Computed values

PBEsol run on ordered MgZn₀.₅Cd₀.₅PtO₄ (Imm2, No. 44) finished: lowest optical phonon at the zone centre (negative if imaginary) = 107.5 cm⁻¹